First-principles data

* aqueous InCl2(H2O)-AsH2, before any attack on the bond shown by the dash: B3LYP-D4/C-PCM In-As distance (bond to the leaving group) 2.589 Å
* free-standing (010) slab of polar orthorhombic (Pca21) HfO₂ with 2 cation layers, polar axis c, bare: r²SCAN+rVV10 (remark: not checked against measurements) surface stress along the cell's 5.04 Å edge (positive if tensile) -3.70 N/m, surface stress perpendicular to the cell's 5.04 Å edge (positive if tensile) 0.33 N/m, magnitude of the shear surface stress along the cell's 5.04 Å edge 0.00 N/m
* reaction NbBr5(g) + 2 SiCl4(g) + 13/2 H2(g) → NbSi2(s) + 5 HBr(g) + 8 HCl(g): r²SCAN+rVV10//rev-vdW-DF2 (remark: this method missed its lab check, putting depositions too far uphill) electronic reaction energy 8.50 eV, reaction free energy with each gas at 1 bar (200 °C) 5.77 eV, reaction free energy with each gas at 1 bar (300 °C) 5.22 eV, reaction free energy with each gas at 1 bar (400 °C) 4.67 eV
* clean Co(0001), reaction Hacac → acac* + H* (by O-H scission; Hacac = acetylacetone (enol)), 0.84 nm² cell: optB88-vdW//r²SCAN+rVV10 (remark: r2SCAN+rVV10 missed its lab check on barriers) activation barrier (from the adsorbed state) 0.68 eV, transition-state energy (relative to the separated reactants) -0.32 eV
* (Al, Sb) co-doped rutile TiO₂ with 2 Al and 2 Sb on Ti sites in 8 formula units, lowest arrangement found, stress-free, space group Cmmm, the ideal rutile cell's axes a ≤ b, single domain at 0 K and fixed strain: r²SCAN+rVV10 with PBEsol's Born charges and ε∞ (remark: this method missed its lab check; undoped rutile TiO2 comes out much too soft) lowest principal static permittivity 17.5, middle principal static permittivity 28.1, highest principal static permittivity 69.1
* isolated system of one neutral nitrogen atom and one neutral zirconium atom, lowest electronic state found, head-on collision, by centre-of-mass energy: scalar-relativistic PBE0 (remark: not checked against measurements) distance of closest approach (at 1 eV) 1.286 Å, distance of closest approach (at 3 eV) 1.250 Å, distance of closest approach (at 10 eV) 1.159 Å, distance of closest approach (at 30 eV) 1.020 Å, distance of closest approach (at 100 eV) 0.825 Å, distance of closest approach (at 300 eV) 0.626 Å
* clean p(2×2)-reconstructed Ge(100) surface with asymmetric (buckled) dimers after uptake of 4.7 HCl/nm², removal of one surface atom as GeCl4(g), 1.28 nm² cell: RPBE//r²SCAN+rVV10 (remark: not checked against measurements; a rebuilt layer, which a real surface needn't reach; an upper bound) removal energy (at the easiest site found, with any ligands taken from the surface) 1.84 eV
* wurtzite aluminum nitride (P6₃mc, #186), O–H complex (O_{N}–Hᵢ), in its lowest form at each charge: r2SCAN (remark: the pair may not be bound; not checked against measurements) relaxation volume (charge +2, Fermi level at the valence band top) 5.4 Å³, relaxation volume (charge +2, Fermi level at the conduction band bottom) 18.9 Å³, slope of the formation energy with tensile biaxial strain in the (001) plane (charge +2, Fermi level at the valence band top) 88 meV/%, slope of the formation energy with tensile strain under uniaxial stress along [100] (charge +2, Fermi level at the valence band top, minimum over orientations) 25 meV/%, slope of the formation energy with tensile strain under uniaxial stress along [100] (charge +2, Fermi level at the valence band top, maximum over orientations) 35 meV/%
* clean Ru(0001), reaction [C2H3O2]* + HfCp2Cl2 → Cl* + [C2H3O2]Hf(C5H5)2Cl* (HfCp2Cl2 = dichlorobis(cyclopentadienyl)hafnium) at a full inhibitor layer of acetic acid (bound by AcOH → C2H3O2* + ½ H2; 7.6 per nm²), less one molecule per cell,, 1.57 nm² cell, gas at 10 Pa: transition-state theory on rev-vdW-DF2//r²SCAN+rVV10 (remark: not checked against measurements; from a constrained structure, not a true saddle; with estimated vibrations) log10 of the rate constant of the reaction from the adsorbed state in s⁻¹ (250 °C) -7.8
* amorphous In-Ga-Zn-O (In:Ga:Zn = 1:3:6), Zn atom (bonded to 4 O; 2.41 Å from the defect) at an O vacancy holding two H (charge +2; as one H on metal and a hydroxyl; the missing O was bonded to 1 In, 1 Ga and 1 Zn; nearest metals Ga at 2.1 Å, Zn at 2.5 Å, In at 2.7 Å, Zn at 3.3 Å and Ga at 3.5 Å): r2SCAN (remark: not checked against measurements; a learned potential made the glass; without the cell's charged background, about 0.2 eV higher per unit of positive charge; with the core hole its sign may differ) initial-state Zn 1s binding-energy shift (relative to its element's mean in the defect-free film) -0.41 eV, initial-state Zn 1s binding-energy shift (relative to the same atom without the defect) 0.32 eV
* ordered Hf₀.₅Zr₀.₅O₂ (Pc, #7), interstitial Mn (Mnᵢ) diffusion, an ordered alloy, path: the lowest for long-range travel along one line, charge 0: HSE06 (remark: a change of spin could lower the barrier; a rival form or path lies close; not checked against measurements) migration volume (positive if pressure raises the barrier) 5.4 Å³
* amorphous In-Ga-Zn-O (In:Ga:Zn = 2:1:1), O atom (of a hydroxyl; neighbours Zn at 2.05 Å (which has 5 O), Zn at 2.11 Å (5 O), In at 2.23 Å (5 O); H at 0.976 Å; 0.98 Å from the defect) at interstitial H (charge -1; as a hydroxyl; nearest metals Zn at 2.5 Å, Zn at 2.6 Å, Ga at 2.7 Å, In at 2.8 Å and Ga at 3.0 Å): r2SCAN (remark: such values missed their lab check; a learned potential made the glass; the structure isn't a minimum in HSE06; metals trap two of the electrons, and in HSE06 such forms are almost never as stable as charge +1; includes a lasting rearrangement of the glass) quadrupole coupling C_Q of ¹⁷O -5.47 MHz, field-gradient asymmetry η 0.49
* β-Si₃N₄(0001) terminated with 6.0 NH₂ and 6.0 NH groups per nm², reaction N-H* + MoF6 → N-MoF5* + HF (first ligand exchange), 1.50 nm² cell: r²SCAN+rVV10 (remark: this method missed its lab check on barriers; a lower path may exist; other bonds change too) reverse barrier (from the adsorbed products) 1.01 eV
* W(110) with adsorbed Al(CH₃)₃F: rev-vdW-DF2 (remark: this method missed its lab check; a pose with a barely broken bond is lower; some starts fell apart, so it may be short-lived) formation energy (against Al(s), CH4(g), HF(g) and H2(g)) -0.89 eV
* reaction C2* → 2 C* on Mo(110) precovered with 10.7 O per nm², 1.12 nm² cell: RPBE//rev-vdW-DF2 (remark: the layer has a lower arrangement that the search missed; the layer rearranges into a higher form than its reference, and a lower one may exist) reverse activation barrier from the separately adsorbed products 2.30 eV, energy of the transition state less that on the clean surface, both relative to the gas 1.30 eV
* the reaction CNH* → NH* + C* on Ni(111): r²SCAN+rVV10//rev-vdW-DF2 (remark: the same calculation in rev-vdW-DF2 missed its lab check) activation barrier from the adsorbed reactant 1.50 eV
* cuprous oxide (Pn-3m, #224), substitutional In impurity at the Cu site (In_{Cu}): r²SCAN with HSE06 band edges (remark: spin-orbit coupling matters here, and is left out) transition level above valence band (+1/0) 0.75 eV, transition level below conduction band (+1/0) 1.28 eV
* magnesium (P6₃/mmc, #194), 1/3[-12-10](10-11) slip: PBEsol on r²SCAN geometries (remark: not checked against measurements) unstable stacking fault energy (relaxed only along the normal) 333 mJ/m²
* gaseous V(vinyl)Cl3: PBE0-D3(BJ) dipole moment 2.24 D, HOMO energy -7.67 eV, calculated HOMO-LUMO gap 3.51 eV, zero-point energy 119.0 kJ/mol, standard entropy at 298 K 407 J/(mol K), harmonic wavenumber of the strongest infrared band 523 cm-1
* isolated system of one neutral magnesium atom and one neutral manganese atom, lowest electronic state found, relative to the separate atoms: scalar-relativistic Hartree-Fock (remark: not checked against measurements) interaction energy (0.15 Å apart) 10322.3 eV, interaction energy (0.2 Å apart) 5883.4 eV, interaction energy (0.25 Å apart) 3713.1 eV, interaction energy (0.3 Å apart) 2528.7 eV, interaction energy (0.35 Å apart) 1718.6 eV, interaction energy (0.4 Å apart) 1189.3 eV
* gas-phase dissociative ionization e⁻ + SbH2(vinyl) → SbH(vinyl)⁺ + H + 2 e⁻: ωB97M-V//ωB97X-D3(BJ) (remark: not checked against measurements) thermochemical threshold energy at 0 K 10.49 eV
* amorphous In-Ga-Zn-O (In:Ga:Zn = 10:1:1), In atom (bonded to 5 O; 2.84 Å from the defect) at interstitial H (charge +1; as a hydroxyl; nearest metals In at 2.7 Å, In at 2.7 Å, In at 2.8 Å, In at 2.8 Å and In at 2.9 Å): LAK on r²SCAN geometries (remark: such values missed their lab check, which had only other elements; a learned potential made the glass) quadrupole coupling C_Q of ¹¹⁵In 191 MHz
* SiClF₂(ads) → SiF₂(ads) + Cl(ads) on Ni-terminated δ-Ni₂Si(100) (axes b < a < c): harmonic transition-state theory on RPBE//rev-vdW-DF2 log10 of the forward rate constant in s⁻¹ (200 °C) 8.1, log10 of the forward rate constant in s⁻¹ (300 °C) 9.0, log10 of the forward rate constant in s⁻¹ (400 °C) 9.5, log10 of the backward rate constant in s⁻¹ (300 °C, per site at unit coverages) 10.4
* a-SiO₂ with a surface OH coverage of 4.1 per nm², reaction O-H* + HfI4 → O-HfI3* + HI at a full inhibitor layer of butylphosphonic acid (bound by BuPO3H2 + OH* → PC4H10O3* + H2O; 3.4 per nm²), less one molecule per cell,, 1.45 nm² cell: r²SCAN+rVV10 (remark: not checked against measurements; one patch of a glass that a learned potential made; the separated products may be too high; the slab has a lower form) reaction energy (from the separated reactants to the separated products) -0.71 eV
* V_O defect in the interface region of a-HfO₂ on a-InGaZn₄O₇, 0.6 Å into the amorphous InGaZn4O7 from interface 1, total charge +1, reaction: H in the O vacancy → the vacancy + H on a nearby anion: HSE06 + transition-state theory with a kT/h prefactor (remark: one path at one site in one model; not checked against measurements) log10 of the zero-point-corrected forward rate per second (at 125 °C) 1.8, log10 of the zero-point-corrected forward rate per second (at 400 °C) 6.6
* Si-Si dimer bond cleavage by aqueous OH⁻ at SiH-Si in the H-terminated nine-atom Si(100) cage cluster model of silicon, 3 further explicit waters, etchant at 1 mol/L, associative path: r²SCAN-D4/SMD//B3LYP-D4 (remark: this method missed its lab check) Gibbs energy of the reactant complex relative to the separated reactants (25 °C) 30.6 kJ/mol, Gibbs energy of the first transition state relative to the separated reactants (Si-O forms, 25 °C) 48.5 kJ/mol, Gibbs energy of the first intermediate relative to the separated reactants (adduct, 25 °C) 32.3 kJ/mol, Gibbs energy of the second transition state relative to the separated reactants (Si-Si breaks, 25 °C) 44.2 kJ/mol, Gibbs energy of the second intermediate relative to the separated reactants (with the bond broken and a new group on the center, 25 °C) 7.4 kJ/mol, Gibbs energy of the third transition state relative to the separated reactants (H transfer, 25 °C) 4.9 kJ/mol
* a-InGaZnO₄ (low density, 5.53 g/cc), O atom (bonded to 1 In and 3 Zn; 3.86 Å from the defect) at an O vacancy holding one H (charge +1; as H on metal; the missing O was bonded to 1 Ga and 3 Zn; nearest metals Ga at 1.9 Å, Zn at 2.1 Å, Zn at 2.7 Å, Zn at 3.3 Å and Zn at 3.4 Å): HSE06 on r²SCAN geometries (remark: such values missed their lab check; a learned potential made the glass; the sign means little, as η is near 1) quadrupole coupling C_Q of ¹⁷O -3.42 MHz
* electron-impact ion-pair formation from gas-phase CrOCl₃ giving CrCl₃⁺ and O⁻: B2GP-PLYP-D3(BJ)//ωB97X-D3(BJ) (remark: not checked against measurements; spin-contaminated) thermochemical threshold energy at 0 K 12.30 eV
* c-indium oxide, substitutional Ba impurity at the In site (Ba_{In}), on the 8a site with 6 O neighbours at a mean 2.18 Å: HSE06 (remark: a lower state may be missing; the host's gap may be too narrow; not checked against measurements) transition level above valence band (+3/0) 0.55 eV, transition level below conduction band (+3/0) 2.05 eV, transition level above valence band (0/-1) 0.75 eV, transition level below conduction band (0/-1) 1.85 eV
* amorphous In-Ga-Zn-O (In:Ga:Zn = 1:1:2), In atom (bonded to 6 O; 3.34 Å from the defect) at an O vacancy holding one H (charge +1; as H on metal; the missing O was bonded to 1 In, 1 Ga and 2 Zn; nearest metals Zn at 1.9 Å, Ga at 1.9 Å, In at 2.2 Å, Zn at 2.4 Å and In at 3.4 Å): r2SCAN (remark: not checked against measurements; a learned potential made the glass; without the cell's charged background, about 0.2 eV higher per unit of positive charge; with the core hole its sign may differ) initial-state In 1s binding-energy shift (relative to its element's mean in the defect-free film) 0.26 eV, initial-state In 1s binding-energy shift (relative to the same atom without the defect) 0.36 eV
* adlayer of hfac on Ir(111), 1.61 nm² cell, hfac: hexafluoroacetylacetonate: r²SCAN+rVV10//rev-vdW-DF2 (remark: not checked against measurements; a forced packing, past saturation) mean formation energy per adsorbate (3.7 per nm², against H2O(g), CH4(g), HF(g) and H2(g)) 9.95 eV
* gaseous TeH(OMe)⁺, doublet, cation of: hydrido(methoxo)tellurium: ωB97X-D3(BJ) Hirshfeld charge on the Te atom 0.81 e, Hirshfeld charge on the lone H on the central Te 0.08 e, Hirshfeld charge on the methoxo ligand 0.11 e, Hirshfeld spin population on the Te atom 0.76, Hirshfeld spin population on the lone H on the central Te 0.01, Hirshfeld spin population on the methoxo ligand 0.23